Calculated properties

At the r²SCAN+rVV10 level, Y/Nb co-substituted Pca2₁ ZrO$_{2}$ (Y on 6.25% of cation sites, Nb on 6.25% of cation sites) (ε$_{xx}$ = ε$_{yy}$ = -2% referred to the polar phase's (001) plane, this phase's own lowest-energy orientation, one SQS realization, Zr$_{28}$Y$_{2}$Nb$_{2}$O$_{64}$) shows an effective number of nearest neighbors of O of 3.3 and a d$_{mean}$(O), bond length of 2.139 angstrom.

At the RPBE on rescaled rev-vdW-DF2 geometries level, N in place of one Ru atom 4.3 Å below the Al-terminated RuAl(100) surface (N relaxes off the site) (remark: the same calculation in rev-vdW-DF2 missed its lab check on pure metals) shows an E$_{subst}$ for N replacing Ru, with μ(N) = E(NH$_{3}$, gas) − (3/2)E(H$_{2}$, gas) and μ(Ru) = E(solid Ru) per atom of 3.30 eV.

According to DD-PBE0, fluorine substituting for oxygen in amorphous indium zinc oxide with In:Zn = 1:3 (O site originally coordinated by four Zn atoms at 1.96, 1.96, 2.00 and 2.05 Å) (remark: a learned potential made the glass; not checked against measurements; one site in one model) has an energy of the oxygen vacancy filling reaction with half a molecule of F$_{2}$ (defect charge 0 unfilled and +1 filled, Fermi level at the conduction band minimum, negative if favoured) of -4.58 eV and an energy of the oxygen vacancy filling reaction with half a molecule of F$_{2}$ (defect charge +2 unfilled and +1 filled, Fermi level at the conduction band minimum, negative if favoured) of -5.21 eV.

According to RPBE on r²SCAN geometries, the coherent twin boundary on (112) in Nb (space group Im$\bar{3}$m) (translated parallel to the fault from the ideal position, compressed 3% perpendicular to it at constant stress, mechanical work included) (remark: not checked against measurements) has a planar fault energy of 253 mJ/m².

At the r²SCAN-D4//ωB97X-D3(BJ) level, the gas-phase dissociative electron attachment e⁻ + MoF4(OH) → MoF3(OH) + F⁻ (remark: not checked against measurements) shows a thermochemical threshold at 0 K of 1.35 eV.

According to CCSD(T)//ωB97X-D3(BJ), gaseous Si(nBu)Cl2 (name: butyldichlorosilicon) (remark: not checked against measurements) has an ionisation energy (vertical) of 8.14 eV, an IP_ad of 6.78 eV, a vertical EA of 1.32 eV and a vertical detachment energy (VDE) of the anion of 3.00 eV.

According to GGA-PBEsol, the metal-to-metal interface of fcc Cu(111) with an interfacial S dose of 12 × 10¹⁴ at/cm² (written bottom/top, close-packed rows ∥, the two leads aligned with each other) (remark: the same calculation in r2SCAN missed its lab check; an idealized interface; the parted faces rebuild) has an interface-stack work of separation, weakest plane of 0.71 J m⁻².

At the r²SCAN level, a neutral Ir vacancy in Ir (space group Fm-3m) (remark: not checked against measurements) shows a defect formation energy of 1.66 eV.

At the r²SCAN on HSE06 geometries level, a Si antisite on the N site neighboring a N vacancy defect in beta-Si$_{3}$N$_{4}$ (charge +1, spin 1/2, on the N site with 3 Si at a mean 1.73 Å and the N site with 3 Si at a mean 1.74 Å, about C1 symmetry, nucleus: N with 3 Si at 1.74 to 1.79 Å, 4.32 Å from the atom with the most spin) shows a quadrupolar coupling constant C$_{Q}$ for nitrogen-14 of -2.28 MHz and an atomic spin population (Voronoi partitioning) of 0.043 electrons.

According to r²SCAN+rVV10, an inhibitor layer of phenylphosphonic acid (bound by PhPO3H2 → PC6H6O3* + ½ H2) on W(110) (clean surface) (lateral cell area: 1.48 nm²) (remark: this method missed its lab check on layers' densities and losses) has a saturation packing density, limited by available sites or by a loss of over 2.0 eV in energy gain relative to the first molecule of 2.0 molecules per nm².

According to scalar-relativistic PBE0, a two-atom system of uncharged He and Ca in free space (lowest state found, E(AB) − E(A) − E(B)) (remark: not checked against measurements) has a pair interaction energy at an interatomic distance of 2 Å of 0.762 eV, a pair interaction energy at an interatomic distance of 2.2 Å of 0.536 eV, a pair interaction energy at an interatomic distance of 2.4 Å of 0.391 eV, a pair interaction energy at an interatomic distance of 2.6 Å of 0.284 eV, a pair interaction energy at an interatomic distance of 2.8 Å of 0.202 eV and a pair interaction energy at an interatomic distance of 3 Å of 0.139 eV.

According to a collision-limit estimate on CCSD(T)//PBE0-D3(BJ) with Lindemann falloff, the gas-phase reaction Ir(MeCp)(cod) → Ir(cod) + MeCp (cod: 1,5-cyclooctadiene) (remark: not checked against measurements) has a log10 of the upper-bound first-order rate constant (s⁻¹) at 300 °C under 100 Pa of N$_{2}$ of -22.7.